DFT results

formula & symmetry & case & method & remark & result \\
\hline
MnPt5P & P4/mmm & neutral P interstitial, 28-atom cell & GGA-PBEsol & - & density of states within about 0.4 eV of the Fermi level 0.397 states/eV per atom; spin polarisation near the Fermi level 13.54 %; net spin moment of the cell 17.15 μB; largest spin moment on one atom 3.882 μB \\
Mg3GeSi4N8 & #5 & neutral vacancy on the N sublattice (V(N)) (site 3 of 4), supercell of 32 atoms & mBEEF & - & calculated widest gap near the Fermi level 1.335 eV; calculated gap between filled and empty levels 0.000 eV \\
MAX-phase Ti2AlN & - & - & PBEsol+DMFT & - & largest lasting moment of a d shell in the paramagnet 0.064 μB; largest instantaneous moment of a d shell 1.554 μB; mass enhancement of the quasiparticles 1.166 \\
Sr5BiAs2 & I4/mcm & neutral Sr vacancy (3-fold site), 32-atom cell & r²SCAN & - & mean outward shift of the defect site's first shell of neighbours 0.109 Å; largest shift of a host atom 0.376 Å \\
LiCrGe2O6 & C2/c & (010) surface, 8.5 Å film & r²SCAN & - & largest spin moment on one atom 2.541 μB \\
CaScCu2Ge2(11-20) surface & #164 & thickness t = 6.3 Å & r²SCAN & - & work function 4.13 eV \\
Au2Ag7Ga2(010) surface & #12 & thickness t = 8.0 Å & vdW-DF-C09 & doubtful & density of states within about 0.2 eV of the Fermi level 0.346 states/eV per atom \\
NbW3S2Se6 & #44 & neutral vacancy on the S sublattice (V(S)), supercell of 24 atoms & rVV10 & - & density of states within about 0.4 eV of the Fermi level 0.320 states/eV per atom \\
Ba6GaBiSb & #174 & - & SCAN & - & calculated band gap 0.00 eV \\
Au7Zn & #225 & Zn-site Hg (Hg(Zn)), 1 of 4 replaced & r²SCAN & - & substitution energy 0.46 eV \\
MgIn2Se4 & #82 & In-site Ge (Ge(In)) (site 1 of 2), 1 of 10 replaced & MGGAC & - & net spin moment of the cell 0.993 μB; largest spin moment on one atom 0.176 μB \\
FeSi-type RuSi & P213 & Cl substituting for Si, 1 in 16 & GGA-PBEsol & - & substitution energy 4.02 eV \\
PdAu2Sn4 & C2/m & (110) surface, 11.7 Å film & r2SCAN+D3(BJ)-ATM & - & work function 4.37 eV \\
CuAu-I-type PtMn & - & Mn-site Nb (Nb(Mn)), 1 of 16 replaced & GGA-PBEsol & - & spin polarisation near the Fermi level -3.94 %; net spin moment of the cell 3.594 μB; largest spin moment on one atom 3.574 μB \\
RuCoGa2 & Fm-3m & neutral Ga vacancy, 32-atom cell, from the pure elements & GGA-PBEsol & doubtful & formation energy 3.03 eV \\
ordered PtS0.75Te1.25 & #156 & neutral vacancy on the Pt sublattice (V(Pt)) (site 4 of 4), supercell of 36 atoms & rVV10 & - & density of states within about 0.4 eV of the Fermi level 0.436 states/eV per atom \\
AlNbO4 & I41md & - & GGA-PBEsol & - & elastic constant C13 152.3 GPa; elastic constant C33 451.8 GPa; elastic constant C44 109.5 GPa; Poisson's ratio (Hill average) 0.287; longitudinal speed of sound in a polycrystal 8.600 km/s; transverse speed of sound in a polycrystal 4.702 km/s \\
Co5NiB2 & #5 & - & HSE & - & magnetic moment 1.12 μB/atom \\
Ca2YAgSe4 & #10 & neutral Ag-on-Ca antisite defect (Ag(Ca)) (site 1 of 2), vs. pure elements, 32 atoms/cell & r²SCAN & - & formation energy 4.94 eV \\
Cr3N & #149 & neutral Cr-on-N antisite defect (Cr(N)), supercell of 24 atoms, under nitrogen-rich conditions & PET-MAD-S 1.6 (machine-learned potential) & - & formation energy 6.03 eV \\
Sn3P2Se6 & P-3 & - & r²SCAN & - & lattice constant a 7.291 Å; lattice constant c 6.590 Å; density 4.882 g/cm³; mean distance to the nearest neighbour 2.466 Å; mean distance from Sn to its 6 nearest neighbours 3.058 Å \\
durangite (NaAlAsO4F) & - & (010) surface, thickness t = 8.5 Å & HSE & - & surface energy 2.44 J/m2 \\
ordered Ga0.5Al0.5P0.5Sb0.5 & #6 & Al-site Sn (Sn(Al)) (site 1 of 3), 1 of 12 replaced & r2SCAN-L & - & calculated widest gap near the Fermi level 0.221 eV; calculated gap between filled and empty levels 0.000 eV \\
In7AlSb8 & P1 & neutral Sb vacancy (site 3 of 8), 32-atom cell & GGA-PBEsol & - & calculated gap between filled and empty levels 0.000 eV \\
ordered Zr0.5Ti0.5Si(100) surface & #31 & thickness t = 7.4 Å & LDA & - & density of states within about 0.2 eV of the Fermi level 0.623 states/eV per atom \\
Ba2IrO4 & #139 & O-site Si (Si(O)) (next to 1 Ir), 1 of 20 replaced & HSE & - & density of states within about 0.4 eV of the Fermi level 0.314 states/eV per atom \\
MgSc2Au4In & - & (11-20) film, about 12 Å thick ({110} on the underlying cubic axes), with Al for the outermost In & GGA-PBEsol & - & density of states within about 0.2 eV of the Fermi level 0.531 states/eV per atom \\
Co3Al4(0001) surface & #166 & thickness t = 6.4 Å & PET-OMat-S (machine-learned potential) & - & surface energy 1.57 J/m2 \\
Hf3Zr3CoIn2 & #189 & - & r²SCAN & - & volume 21.1 Å³/atom \\
YNi2Al2 & #139 & - & PET-OMat-S (machine-learned potential) & - & bulk modulus 106 GPa \\
Nb2W2O11 & #166 & 2D sheet, 1 monolayer & LDA & - & calculated band gap 2.34 eV \\
FeRhCo2(100) surface & #119 & thickness t = 3.6 Å & r²SCAN & - & mean distance to the nearest neighbour 2.495 Å; distance between the film's outermost nuclei 1.943 Å; shortest distance between two atoms 2.489 Å \\